| compound | symmetry | case | functional | remark | result |
|---|---|---|---|---|---|
| thortveitite-type indium disilicate(110) surface | - | - | PET-MAD, on structures that it relaxed and DFT didn't | on (110), with the saddle 0.75 eV below the gas | activation energy for dissociative chemisorption of H2O(g) (ML potential energies and geometries) 0.00 eV |
| pyrochlore gadolinium hafnate(110) surface | - | - | PET-MAD, on structures that it relaxed and DFT didn't | on (110), with the saddle 1.04 eV below the gas | activation energy for dissociative chemisorption of H2O(g) (ML potential energies and geometries) 0.00 eV |
| TiNb3C4(201) surface | Cmmm, no. 65 | - | PET-MAD, on structures that it relaxed and DFT didn't | on (201), O next to Ti, H to C and Ti | activation energy for dissociative chemisorption of H2O(g) (ML potential energies and geometries) 0.06 eV; activation energy for H2O* dissociation (ML potential energies and geometries) 0.67 eV; transition-state energy ETS for dissociative adsorption of H2O (ML force field for both relaxation and energies) 0.06 eV |
| rock-salt zirconium nitride(100) surface | - | - | PET-MAD, on structures that it relaxed and DFT didn't | on (100), with the saddle 0.28 eV below the gas | activation energy for dissociative chemisorption of H2O(g) (ML potential energies and geometries) 0.00 eV |
| ferrotapiolite (iron(II) tantalate) | - | (110)-oriented surface | PET-MAD, on structures that it relaxed and DFT didn't | on (110), O next to Ta, H to O | activation energy for dissociative chemisorption of H2O(g) (ML potential energies and geometries) 0.05 eV; activation energy for H2O* dissociation (ML potential energies and geometries) 1.64 eV; transition-state energy ETS for dissociative adsorption of H2O (ML force field for both relaxation and energies) 0.05 eV; E_ads(dissociated H2O, adjacent fragments, MLIP//MLIP) -0.07 eV |
| Fe3NiP2 | Pmc21 | (010) surface | PET-MAD, on structures that it relaxed and DFT didn't | on (010), with the saddle 0.20 eV below the gas | activation energy for dissociative chemisorption of H2O(g) (ML potential energies and geometries) 0.00 eV |
| WMoSi4(110) surface | P4/mmm, no. 123 | - | PET-MAD, on structures that it relaxed and DFT didn't | on (110), with the saddle 0.06 eV below the gas | activation energy for dissociative chemisorption of H2O(g) (ML potential energies and geometries) 0.00 eV |
| Zr4PtGa(211) surface | I422, no. 97 | - | PET-MAD, on structures that it relaxed and DFT didn't | on the ZrPt side of (211), with the saddle 1.16 eV below the gas | activation energy for dissociative chemisorption of H2O(g) (ML potential energies and geometries) 0.00 eV |
| antiperovskite Ti3TlN(100) surface | - | - | PET-MAD, on structures that it relaxed and DFT didn't | on the Ti2N side of (100), with the saddle 0.41 eV below the gas | activation energy for dissociative chemisorption of H2O(g) (ML potential energies and geometries) 0.00 eV |
| HfCo3Si2(11-3) surface | C2/m, no. 12 | - | PET-MAD, on structures that it relaxed and DFT didn't | on (11−3), with the saddle 0.68 eV below the gas | activation energy for dissociative chemisorption of H2O(g) (ML potential energies and geometries) 0.00 eV |
| Fe3PdAs8(110) surface | P2/m, no. 10 | - | PET-MAD, on structures that it relaxed and DFT didn't | on (110), O next to Fe, H to As | activation energy for dissociative chemisorption of H2O(g) (ML potential energies and geometries) 0.77 eV; activation energy for H2O* dissociation (ML potential energies and geometries) 1.23 eV; transition-state energy ETS for dissociative adsorption of H2O (ML force field for both relaxation and energies) 0.772 eV; E_ads(dissociated H2O, adjacent fragments, MLIP//MLIP) 0.36 eV |
| ScFe2SiC(102) surface | Cmcm, no. 63 | - | PET-MAD, on structures that it relaxed and DFT didn't | on (102), with the saddle 0.17 eV below the gas | activation energy for dissociative chemisorption of H2O(g) (ML potential energies and geometries) 0.00 eV |
| V3Mo3Ge2(10-11) surface | R32, no. 155 | - | PET-MAD, on structures that it relaxed and DFT didn't | on (10−11), with the saddle 0.48 eV below the gas | activation energy for dissociative chemisorption of H2O(g) (ML potential energies and geometries) 0.00 eV |
| YCu6Si2(112) surface | P4/mmm, no. 123 | - | PET-MAD, on structures that it relaxed and DFT didn't | on (112), with the saddle 0.47 eV below the gas | activation energy for dissociative chemisorption of H2O(g) (ML potential energies and geometries) 0.00 eV |
| NiPtO2 | R-3m | (01-12) surface | PET-MAD, on structures that it relaxed and DFT didn't | on (01−12), O next to Ni, H to O | activation energy for dissociative chemisorption of H2O(g) (ML potential energies and geometries) 0.30 eV; activation energy for H2O* dissociation (ML potential energies and geometries) 0.77 eV; transition-state energy ETS for dissociative adsorption of H2O (ML force field for both relaxation and energies) 0.30 eV; E_ads(dissociated H2O, adjacent fragments, MLIP//MLIP) 0.29 eV |
| Mn3CoB4(012) surface | Pm, no. 6 | - | PET-MAD, on structures that it relaxed and DFT didn't | on the MnB side of (012), with the saddle 0.06 eV below the gas | activation energy for dissociative chemisorption of H2O(g) (ML potential energies and geometries) 0.00 eV |
| LaOs2Si2(001) surface | I4/mmm, no. 139 | - | PET-MAD, on structures that it relaxed and DFT didn't | on (001), with the saddle 0.45 eV below the gas | activation energy for dissociative chemisorption of H2O(g) (ML potential energies and geometries) 0.00 eV |